{"formula": "c-Si", "case": "In_Si–O_i, charge 0, Cs symmetry, atom: the defect's O, with 2 Si as neighbours", "xc": "r²SCAN", "Einstein frequency along the stiffest axis (all other atoms fixed) [cm^-1]": 959, "Einstein wavenumber along the intermediate principal axis (all other atoms fixed) [cm^-1]": 230, "Einstein wavenumber along the softest principal axis (all other atoms fixed) [cm^-1]": 151}
{"formula": "gaseous ZrClBr3", "case": "name: tribromochlorozirconium", "xc": "CCSD(T)//ωB97X-D3(BJ)", "vertical ionization energy [eV]": 10.90}
{"formula": "bare Pt(111)", "case": "tetrakis(dimethylamido)hafnium adsorbed on a full inhibitor layer of acetylacetone (enol) (bound by Hacac → C5H7O2* + ½ H2; 2.4 per nm²), 1.67 nm² cell", "xc": "rev-vdW-DF2//r²SCAN+rVV10", "remark": "not checked against measurements", "ΔE_ads for the molecularly adsorbed state (negative = stable) [eV]": -0.68}
{"formula": "reaction TiHCl3(g) + e⁻ → TiCl3(g) + H⁻(g)", "xc": "ωB97M-V//ωB97X-D3(BJ)", "remark": "not checked against measurements", "thermochemical threshold Eth(0 K) [eV]": 1.25}
{"formula": "gaseous TeI2", "xc": "PBE0-D3(BJ)", "permanent electric dipole moment [D]": 0.76, "HOMO energy level [eV]": -6.37, "theoretical ε_LUMO − ε_HOMO [eV]": 3.23, "E_ZPVE [kJ mol⁻¹]": 2.9, "S°_298 [J/(mol K)]": 339, "harmonic frequency of the strongest IR band [cm^-1]": 210}
{"formula": "P4Zn", "sg": "#92", "xc": "rev-vdW-DF2", "volume per atom [Å³ per atom]": 18.4}
{"formula": "gas-phase dissociation MoCp2F2⁺ → MoCp2F⁺ + F", "xc": "ωB97M-V//ωB97X-D3(BJ)", "remark": "not checked against measurements", "ΔE of dissociation at 0 K [eV]": 3.60}
{"formula": "pristine molybdenum (110) substrate", "case": "surface Mo atom (bonded to H and 10 Mo; level with the adsorbate-free surface's top heavy atom; one of 2 alike) beside reacted MeOH (split into CH3O (on Mo) and H (on Mo)), 0.89 nm⁻² coverage", "xc": "RPBE ΔSCF on r²SCAN+rVV10 geometries", "remark": "other products may be lower", "BE(Mo 3d5/2) relative to the Fermi edge with single-line experimental calibration [eV]": 227.64, "Mo 3d5/2 core-level shift with respect to the substrate line [eV]": -0.26}
{"formula": "clean (110) surface of tungsten", "case": "reaction [S]* + Ta(NtBu)(NMe2)3 → NMe2* + [S]Ta(NtBu)(NMe2)2 (Ta(NtBu)(NMe2)3 = (tert-butylimido)tris(dimethylamido)tantalum) at a full inhibitor layer of butanethiol (bound by BuSH → C4H9* + S* + ½ H2; 2.7 per nm²), less one molecule per cell,, 1.48 nm² periodic slab model", "xc": "r²SCAN+rVV10", "Bader atomic charge of the W atom taking part in the reaction, at the transition state [e]": 0.12, "Bader atomic charge of the S atom taking part in the reaction, at the transition state [e]": -0.94, "Bader atomic charge of the Ta atom taking part in the reaction, at the transition state [e]": 2.48, "Bader atomic charge of the N atom taking part in the reaction, at the transition state [e]": -1.21}
{"formula": "amorphous InGaZnO_x (In/Ga/Zn molar ratio 3/1/2)", "case": "11 O atoms (those within 4 Å of the defect) at an O vacancy (charge +2; the missing O was bonded to 4 In; nearest metals In at 2.0 Å, In at 2.3 Å, In at 2.4 Å, In at 2.4 Å and Ga at 3.3 Å)", "xc": "r²SCAN", "remark": "not checked against measurements; a learned potential made the glass; includes a lasting rearrangement of the glass; without the cell's charged background, about 0.2 eV higher per unit of positive charge", "mean initial-state ΔEB(O 1s) relative to the same atoms with no defect [eV]": 0.08}
{"formula": "amorphous Al2O3 with 7.2 OH per nm²", "case": "reaction O-H* + MoCl5 → O-MoCl4* + HCl at a full inhibitor layer of hexanethiol (bound by HexSH + OH* → C6H13S* + H2O; 4.5 per nm²), 1.11 nm² cell, gas at 10 Pa", "xc": "transition-state theory on rev-vdW-DF2//r²SCAN+rVV10", "remark": "not checked against measurements; from a constrained structure, not a true saddle; one patch of a glass that a learned potential made; the slab has a lower form; with estimated vibrations", "decadic logarithm of the rate coefficient in s⁻¹ for reaction out of the adsorbed state at 400 °C": -6.0}
{"formula": "amorphous SiO2 with 4.1 OH/nm²", "case": "reaction O-[C3H9Si]* + MoOF4 → O-MoOF3* + [C3H9Si]F at a full inhibitor layer of (dimethylamino)trimethylsilane (bound by SiMe3(NMe2) + H* → SiC3H9* + C2H7N; 2.8 per nm²), 1.45 nm² periodic slab model", "xc": "rev-vdW-DF2//r²SCAN+rVV10", "remark": "not checked against measurements; an unconfirmed saddle; one patch of a glass that a learned potential made; the slab has a lower form", "transition-state energy relative to the separated reactants [eV]": 0.83, "Ea from the adsorbed state [eV]": 1.22}